PBEsol (partly with r²SCAN force constants) + T-matrix and Boltzmann transport run on indium gallium zinc oxide (R3m, rhombohedral), Be substitutional on Zn, ordered model, neutral, 1e20 defects/cm³ (remark: the same calculation in r2SCAN missed its lab check; the real, disordered material conducts heat much less well) finished: average inverse relaxation time for phonon-defect scattering at 0.5 THz (mass term only) = 0.0041 ns⁻¹, average inverse relaxation time for phonon-defect scattering at 1 THz (mass term only) = 0.064 ns⁻¹, average inverse relaxation time for phonon-defect scattering at 1.5 THz (mass term only) = 0.31 ns⁻¹, average inverse relaxation time for phonon-defect scattering at 2 THz (mass term only) = 1.1 ns⁻¹, average inverse relaxation time for phonon-defect scattering at 3 THz (mass term only) = 13 ns⁻¹, average inverse relaxation time for phonon-defect scattering at 4 THz (mass term only) = 25 ns⁻¹
r²SCAN + T-matrix and Boltzmann transport run on cubic BAs (F-43m), Sn on B's site, charge +1, no free-carrier scattering, 1e20 defects/cm³ (remark: this method missed its lab check on dopants that give free carriers) finished: average inverse relaxation time for phonon-defect scattering at 1.5 THz (mass term only) = 0.60 ns⁻¹, average inverse relaxation time for phonon-defect scattering at 2 THz (mass term only) = 2.5 ns⁻¹, average inverse relaxation time for phonon-defect scattering at 3 THz (mass term only) = 35 ns⁻¹, average inverse relaxation time for phonon-defect scattering at 4 THz (mass term only) = 130 ns⁻¹, average inverse relaxation time for phonon-defect scattering at 6 THz (mass term only) = 36 ns⁻¹, average inverse relaxation time for phonon-defect scattering at 8 THz (mass term only) = 50 ns⁻¹
HSE06 (partly with r²SCAN force constants) + T-matrix and Boltzmann transport run on indium(III) arsenide, F substitutional on As, charge +2, F relaxed off the site, no free-carrier scattering, 1e20 defects/cm³ (remark: the same calculation in r2SCAN missed its lab check on dopants that give free carriers) finished: average inverse relaxation time for phonon-defect scattering at 0.5 THz (mass term only) = 0.013 ns⁻¹, average inverse relaxation time for phonon-defect scattering at 1 THz (mass term only) = 0.25 ns⁻¹, average inverse relaxation time for phonon-defect scattering at 1.5 THz (mass term only) = 2.6 ns⁻¹, average inverse relaxation time for phonon-defect scattering at 2 THz (mass term only) = 7.8 ns⁻¹
r²SCAN + T-matrix and Boltzmann transport run on rutile stannic oxide, C substitutional on Sn, neutral, C relaxed off the site, like an interstitial beside a vacancy, 1e20 defects/cm³ (remark: this method missed its lab check) finished: average inverse relaxation time for phonon-defect scattering at 1.5 THz (mass term only) = 0.56 ns⁻¹, average inverse relaxation time for phonon-defect scattering at 2 THz (mass term only) = 1.8 ns⁻¹, average inverse relaxation time for phonon-defect scattering at 3 THz (mass term only) = 9.0 ns⁻¹, average inverse relaxation time for phonon-defect scattering at 4 THz (mass term only) = 29 ns⁻¹, average inverse relaxation time for phonon-defect scattering at 6 THz (mass term only) = 63 ns⁻¹, average inverse relaxation time for phonon-defect scattering at 8 THz (mass term only) = 38 ns⁻¹
r²SCAN + T-matrix and Boltzmann transport run on wurtzite AlN (P63mc), Si on N's site, charge -1, no free-carrier scattering, 1e20 defects/cm³ (remark: this method missed its lab check on dopants that give free carriers; the change in the bonds probably reaches beyond the atoms calculated) finished: average inverse relaxation time for phonon-defect scattering at 2 THz (mass term only) = 0.031 ns⁻¹, average inverse relaxation time for phonon-defect scattering at 3 THz (mass term only) = 0.17 ns⁻¹, average inverse relaxation time for phonon-defect scattering at 4 THz (mass term only) = 0.58 ns⁻¹, average inverse relaxation time for phonon-defect scattering at 6 THz (mass term only) = 4.3 ns⁻¹, average inverse relaxation time for phonon-defect scattering at 8 THz (mass term only) = 15 ns⁻¹, average inverse relaxation time for phonon-defect scattering at 12 THz (mass term only) = 8.7 ns⁻¹
r²SCAN + T-matrix and Boltzmann transport run on silicon, Co on a lattice site, charge +1, no free-carrier scattering, 1e20 defects/cm³ (remark: this method missed its lab check on dopants that give free carriers) finished: average inverse relaxation time for phonon-defect scattering at 1 THz (mass term only) = 0.034 ns⁻¹, average inverse relaxation time for phonon-defect scattering at 1.5 THz (mass term only) = 0.20 ns⁻¹, average inverse relaxation time for phonon-defect scattering at 2 THz (mass term only) = 0.78 ns⁻¹, average inverse relaxation time for phonon-defect scattering at 3 THz (mass term only) = 11 ns⁻¹, average inverse relaxation time for phonon-defect scattering at 4 THz (mass term only) = 51 ns⁻¹, average inverse relaxation time for phonon-defect scattering at 6 THz (mass term only) = 27 ns⁻¹
r²SCAN + T-matrix and Boltzmann transport run on zinc-blende GaSb (F-43m), In on Ga's site, neutral, 1e20 defects/cm³ (remark: this method missed its lab check) finished: average inverse relaxation time for phonon-defect scattering at 0.5 THz (mass term only) = 0.0084 ns⁻¹, average inverse relaxation time for phonon-defect scattering at 1 THz (mass term only) = 0.24 ns⁻¹, average inverse relaxation time for phonon-defect scattering at 1.5 THz (mass term only) = 5.3 ns⁻¹, average inverse relaxation time for phonon-defect scattering at 2 THz (mass term only) = 6.3 ns⁻¹, average inverse relaxation time for phonon-defect scattering at 3 THz (mass term only) = 0.83 ns⁻¹
HSE06 (partly with r²SCAN force constants) + T-matrix and Boltzmann transport run on β-silicon nitride, P substitutional on N, 6h N site, charge +1, 1 unpaired electron, no free-carrier scattering, 1e20 defects/cm³ (remark: the same calculation in r2SCAN missed its lab check on dopants that give free carriers; leaves out scattering by the defect's spin or reorientation; this method makes the pure crystal's conductivity far too high) finished: average inverse relaxation time for phonon-defect scattering at 2 THz (mass term only) = 0.051 ns⁻¹, average inverse relaxation time for phonon-defect scattering at 3 THz (mass term only) = 0.46 ns⁻¹, average inverse relaxation time for phonon-defect scattering at 4 THz (mass term only) = 1.2 ns⁻¹, average inverse relaxation time for phonon-defect scattering at 6 THz (mass term only) = 25 ns⁻¹, average inverse relaxation time for phonon-defect scattering at 8 THz (mass term only) = 36 ns⁻¹, average inverse relaxation time for phonon-defect scattering at 12 THz (mass term only) = 29 ns⁻¹
HSE06 (partly with r²SCAN force constants) + T-matrix and Boltzmann transport run on β-silicon carbide, Hf substitutional on C, neutral, Hf relaxed off the site, like an interstitial beside a vacancy, 1e20 defects/cm³ (remark: the same calculation in r2SCAN missed its lab check; from a small supercell, whose images affect the defect strongly) finished: average inverse relaxation time for phonon-defect scattering at 2 THz (mass term only) = 3.7 ns⁻¹, average inverse relaxation time for phonon-defect scattering at 3 THz (mass term only) = 44 ns⁻¹, average inverse relaxation time for phonon-defect scattering at 4 THz (mass term only) = 630 ns⁻¹, average inverse relaxation time for phonon-defect scattering at 6 THz (mass term only) = 150 ns⁻¹, average inverse relaxation time for phonon-defect scattering at 8 THz (mass term only) = 68 ns⁻¹, average inverse relaxation time for phonon-defect scattering at 12 THz (mass term only) = 78 ns⁻¹
r²SCAN + T-matrix and Boltzmann transport run on aluminum arsenide, O substitutional on As, charge -1, O relaxed off the site, no free-carrier scattering, 1e20 defects/cm³ (remark: this method missed its lab check on dopants that give free carriers) finished: average inverse relaxation time for phonon-defect scattering at 0.5 THz (mass term only) = 0.0094 ns⁻¹, average inverse relaxation time for phonon-defect scattering at 1 THz (mass term only) = 0.15 ns⁻¹, average inverse relaxation time for phonon-defect scattering at 1.5 THz (mass term only) = 0.80 ns⁻¹, average inverse relaxation time for phonon-defect scattering at 2 THz (mass term only) = 2.7 ns⁻¹, average inverse relaxation time for phonon-defect scattering at 3 THz (mass term only) = 19 ns⁻¹, average inverse relaxation time for phonon-defect scattering at 4 THz (mass term only) = 59 ns⁻¹
PBEsol (partly with r²SCAN force constants) + T-matrix and Boltzmann transport run on β-Ga2O3 (C2/m), Au on Ga's site, octahedral Ga site, charge +2, no free-carrier scattering, 1e20 defects/cm³ (remark: the same calculation in r2SCAN missed its lab check on dopants that give free carriers) finished: average inverse relaxation time for phonon-defect scattering at 1.5 THz (mass term only) = 2.8 ns⁻¹, average inverse relaxation time for phonon-defect scattering at 2 THz (mass term only) = 18 ns⁻¹, average inverse relaxation time for phonon-defect scattering at 3 THz (mass term only) = 83 ns⁻¹, average inverse relaxation time for phonon-defect scattering at 4 THz (mass term only) = 48 ns⁻¹, average inverse relaxation time for phonon-defect scattering at 6 THz (mass term only) = 23 ns⁻¹
PBEsol (partly with r²SCAN force constants) + T-matrix and Boltzmann transport run on sapphire (aluminium oxide), Se substitutional on O, neutral, 1e20 defects/cm³ (remark: the same calculation in r2SCAN missed its lab check) finished: average inverse relaxation time for phonon-defect scattering at 2 THz (mass term only) = 0.53 ns⁻¹, average inverse relaxation time for phonon-defect scattering at 3 THz (mass term only) = 3.8 ns⁻¹, average inverse relaxation time for phonon-defect scattering at 4 THz (mass term only) = 25 ns⁻¹, average inverse relaxation time for phonon-defect scattering at 6 THz (mass term only) = 130 ns⁻¹, average inverse relaxation time for phonon-defect scattering at 8 THz (mass term only) = 63 ns⁻¹, average inverse relaxation time for phonon-defect scattering at 12 THz (mass term only) = 30 ns⁻¹